Simulation summary

With GGA-PBEsol, we obtain for copper at the Σ7 (321)[1̄11] symmetric tilt grain boundary in body-centered cubic molybdenum (solute concentration at the boundary of 1 atom/0.93 nm²) (remark: only its sign in r2SCAN was checked against measurements) a ΔW_sep per solute atom (Rice-Wang), solute at the most stable site of either fracture surface, negative for embrittlement of -0.31 eV.
Calculations on B at the coincidence interface of Cu(111) with bcc Ta(110) (one solute atom per 0.78 nm², matched at 14:10 surface cells, rotated by 10.2°, Ta strained by 3.1% and -2.7%) with RPBE (remark: the same calculation in r2SCAN missed its lab check; an idealized interface, with no sites tried inside the Ta; the conductor would break within itself first) yield a change in Griffith work of interfacial separation per solute atom (Rice-Wang, negative if embrittling), solute on the tantalum fracture surface of -0.03 eV.
With RPBE, we obtain for Sc solute atom in the Σ9 (221)/[11̄0] symmetric tilt GB of face-centred cubic Cu (solute concentration at the boundary of 1 atom/0.77 nm²) (remark: only its sign in r2SCAN was checked against measurements) a change in Griffith work of interfacial separation per solute atom (Rice-Wang, negative if embrittling), solute kept at the site where cleavage finds it of 0.33 eV.
Calculations on interstitially dissolved C at the [001] symmetric tilt Σ5 (310) boundary in CsCl-type RuAl (solute concentration at the boundary of 1 atom/0.84 nm²) with GGA-PBEsol (remark: not checked against measurements) yield a ΔW_sep per solute atom (Rice-Wang), solute at the most stable site of either fracture surface, negative for embrittlement of -0.72 eV.
With RPBE, we obtain for interfacial C in the Ir(111)/Ti-TiN(111) coincidence interface (Ti-terminated TiN) (solute coverage 1 atom per 1.02 nm², 16:13 coincidence cell, 13.9° rotation, TiN strained 0.8% and 0.8%) (remark: the same calculation in r2SCAN missed its lab check; an idealized interface, with no sites tried inside the TiN; the conductor would break within itself first) a Δ(2γ_int) per solute atom in the Rice-Wang model, solute on the TiN fracture surface (negative = embrittling) of -0.42 eV.
With r²SCAN, we obtain for H at the coincidence interface of Rh(111) with O-terminated α-quartz SiO2(0001) (one solute atom per 0.81 nm², matched at 13:4 surface cells, rotated by 13.9°, SiO2 strained by -1.5% and -1.5%) (remark: this method missed its lab check; an idealized interface, with no sites tried inside the SiO2; the host has moments that may be an artifact; the fracture surfaces are metastable; the bare oxygen-rich face may have a lower form) a change in Griffith work of interfacial separation per solute atom (Rice-Wang, negative if embrittling), solute on the rhodium fracture surface of 0.40 eV and a ΔW_sep per unit area, solute staying with the Rh slab on separation of 0.08 J m⁻².
Calculations on mercury solute at the Σ7 CSL symmetric tilt boundary (321)[1̄11] in fcc aluminum (solute concentration at the boundary of 1 atom/1.19 nm²) with GGA-PBEsol (remark: only its sign in r2SCAN was checked against measurements) yield a change in Griffith work of interfacial separation per solute atom (Rice-Wang, negative if embrittling), solute kept at the site where cleavage finds it of -0.47 eV.
With RPBE, we obtain for S substituting for Si at the coincidence interface of C54 TiSi2(001) with bcc Ta(110) (interface of 6:15 surface cells with one solute atom in each 1.18 nm², lattices rotated 10.7° relative to each other, Ta strain components 1.6% and 0.2%, shortest cell edge a and longest c) (remark: the same calculation in r2SCAN missed its lab check; an idealized interface, with no sites tried inside the Ta; the conductor would break within itself first) a Δ(2γ_int) per solute atom in the Rice-Wang model, solute on the TiSi₂ fracture surface (negative = embrittling) of -0.95 eV.
With GGA-PBEsol, we obtain for Mo substituting for Al at the Σ3 (111)[1-10] symmetric tilt grain boundary in CsCl-type NiAl (one solute atom per 0.57 nm²) (remark: not checked against measurements) a ΔW_sep per solute atom (Rice-Wang), solute at the most stable site of either fracture surface, negative for embrittlement of 0.03 eV.
Calculations on Al at the [11̄00](112̄2) STGB in hcp Ru (tilt axis [11̄00], boundary plane (112̄2)) (solute concentration at the boundary of 1 atom/0.95 nm²) with RPBE (remark: only its sign in r2SCAN was checked against measurements) yield a ΔW_sep per solute atom (Rice-Wang), solute at the most stable site of either fracture surface, negative for embrittlement of -0.74 eV.
Calculations on Si-site Cl at the (111) twin boundary in NiSi (MnP structure type) (solute concentration at the boundary of 1 atom/1.14 nm²) with GGA-PBEsol (remark: not checked against measurements; the cut leaves faces that lie above the crystal's plain ones) yield a ΔW_sep per solute atom (Rice-Wang), solute at the most stable site of either fracture surface, negative for embrittlement of -3.31 eV.
With RPBE, we obtain for sulfur on Mo sites in the tetragonal MoSi₂(110) / Ta-terminated WC-type TaN(0001) coincidence interface (solute coverage 1 atom per 0.71 nm², 4:9 coincidence cell, 0.1° rotation, TaN strained 2.8% and 2.5%) (remark: the same calculation in r2SCAN missed its lab check; an idealized interface, with no sites tried inside the TaN; the conductor would break within itself first) a Δ(2γ_int) per solute atom in the Rice-Wang model, solute on the TaN fracture surface (negative = embrittling) of -4.59 eV.